First-principles data

| Formula | Symmetry | Case | Method | Remark | Site spin magnetisation (Voronoi-cell integration) [electrons] |
|---|---|---|---|---|---|
| alpha-quartz SiO2 | P3221 | C on O's site next to interstitial Cu, charge +1, spin 1, about C1 symmetry, nucleus: Si with 3 O at 1.60 to 1.68 Å and 1 C at 1.79 Å, 1.79 Å from the atom with the most spin | DD-PBE0 on HSE06 geometries | the ground state is unsure | 0.028 |
| diamond cubic silicon | Fd-3m | scandium interstitial defect (Scᵢ), charge +1, spin 1, about C3v symmetry, nucleus: Si with 4 Si at 2.35 to 2.36 Å, 5.97 Å from the atom with the most spin, mean of 3 alike | DD-PBE0 on HSE06 geometries | the ground state is unsure | 0.006 |